Computed values

DFT (LDA) run on Ge₅Si in P3m1, Si-site Al (AlSi), 1 in 4 finished: substitution energy = 0.3 eV
DFT (LDA) run on TiWC₂ in R3̄m, C-site B (BC), 1 in 26 finished: substitution energy = 0.1 eV
PBE+D4 run on Al₄P₃As in R3m, P-site S (SP) (site 2 of 3), 1 in 12 (remark: doubtful: it includes the strain energy of another functional's geometry) finished: substitution energy = 0.1 eV
DFT-PBE run on cubic SrTiO₃ in Pm3̄m, Ti-site Fe (FeTi), 1 in 8 finished: substitution energy = 6.2 eV
rev-vdW-DF2 run on GeBi₂Te₄ in R3̄m, Te-site Sb (SbTe) (6-fold site), 1 in 16 finished: substitution energy = 0.9 eV
DFT-PBE run on Sn₃N₄ in I4₁/amd, Sn-site Sb (SbSn) (4-fold site), 1 in 12 (remark: doubtful) finished: substitution energy = 1.2 eV
PET-OMat-S (machine-learned potential) run on InAlPAs in Pmm2, Al-site Hg (HgAl), 1 in 8 finished: substitution energy = 1.7 eV
r²SCAN+SOC run on ScAgSn in P31m, Al substituting for Sn (next to 6 Ag and 3 Sc), 1 in 9 (remark: doubtful: it includes the strain energy of another functional's geometry) finished: substitution energy = 0.1 eV
DFT-PBEsol run on stannite Cu₂HgSiTe₄, Si-site B (BSi), 1 in 4 finished: substitution energy = 1.0 eV
DFT-PBEsol run on GeSi₅N₈ in I4̄, N-site O (ON) (next to 1 Ge and 2 Si), 1 in 16 (remark: doubtful: it includes the strain energy of another functional's geometry) finished: substitution energy = -0.2 eV
PET-OMat-S (machine-learned potential) run on TaNbRu₆ in P4/mmm, Ru-site Pd (PdRu) (next to 8 Ru and 4 Ta), 1 in 24 finished: substitution energy = -0.4 eV
DFT-PBEsol run on Ti₅Pd₃Si₈ in Pm, Pd-site Au (AuPd) (site 1 of 3), 1 in 6 finished: substitution energy = 1.6 eV
DFT-PBEsol run on FeB-type TiSi in Pnma, Si-site Ge (GeSi), 1 in 16 finished: substitution energy = 0.4 eV
DFT (LDA) run on Li2AgSn in Fm-3m, Pb substituting for Sn, 1 in 8 finished: substitution energy = 0.2 eV
DFT-r2SCAN run on zinc-blende AlP in F4̄3m, P-site S (SP), 1 in 16 (remark: doubtful: it includes the strain energy of another functional's geometry) finished: substitution energy = 0.4 eV
r²SCAN+rVV10 run on CaMnAsBi in I4̄m2, Mn-site Ni (NiMn), under +3% of biaxial strain in the (001) plane (on the ordered crystal's own axes), 1 in 10 finished: substitution energy = 1.1 eV
DFT-PBE run on SnPtS₂Se₂ in P3m1, Sn-site vanadium, 1 in 4 (remark: doubtful: it includes the strain energy of another functional's geometry) finished: substitution energy = -1.1 eV
DFT-PBEsol run on GaAl2N3 in P2, S substituting for N (next to 2 Al and 2 Ga), 1 in 12 (remark: doubtful: it relaxed to a cell whose proportions differ from the given one's by over 8%) finished: substitution energy = 2.9 eV
MACE-MPA-0 (machine-learned potential) run on HfTaC₂ in R3̄m, Hf-site Y (YHf), 1 in 7 finished: substitution energy = 1.8 eV
DFT-PBEsol run on stannite-type Cu₂ZnSnSe₄, Sn-site In (InSn), 1 in 4 finished: substitution energy = -0.4 eV
PET-OMat-S (machine-learned potential) run on L12 TiPd₃, Ti-site Hf (HfTi), 1 in 8 finished: substitution energy = -0.9 eV
PBEsol+D3 run on CdZn₂S₃ in P3m1, Cd-site Al (AlCd), 1 in 4 (remark: doubtful: it includes the strain energy of another functional's geometry) finished: substitution energy = 0.1 eV
DFT-PBEsol run on In₄SnS₈ in R3m, S-site Sb (SbS) (next to 2 In and 1 Sn), 1 in 16 finished: substitution energy = 1.9 eV
DFT-PBE run on CuAu-type InGaP₂, In-site Pb (PbIn), 1 in 8 finished: substitution energy = 1.6 eV
DFT-PBEsol run on ScBi₂AlO₆ in R3̄, Bi-site Pb (PbBi), 1 in 8 finished: substitution energy = 1.2 eV
PET-OMat-S (machine-learned potential) run on Ag₂GaAlO₄ in P3̄m1, Al-site Sc (ScAl), 1 in 4 finished: substitution energy = -0.9 eV
PET-MAD-S 1.6+D3(BJ) (machine-learned potential) run on YAlO3 in Imma, La substituting for Y, 1 in 8 finished: substitution energy = 0.3 eV
PBE+rVV10L run on Heusler LiAg₂Sn in Fm3̄m, Sn-site In (InSn), 1 in 8 (remark: doubtful: it includes the strain energy of another functional's geometry) finished: substitution energy = 0.1 eV
PBEsol+D3 run on SrGaGeH in P3m1, Sr-site La (LaSr), 1 in 9 (remark: doubtful: it includes the strain energy of another functional's geometry) finished: substitution energy = 0.2 eV
PET-OMat-S (machine-learned potential) run on SbSBr in Pnma, S-site Cl (ClS), 1 in 8 (remark: doubtful: it includes the strain energy of another functional's geometry) finished: substitution energy = -0.1 eV
MACE-MPA-0 (machine-learned potential) run on GeSi3 in R-3m, N substituting for Ge, 1 in 8 finished: substitution energy = 0.9 eV
PBE+D3(BJ) run on Sn2S3Se in P3m1, V substituting for Sn (site 4 of 4), 1 in 12 finished: substitution energy = -0.5 eV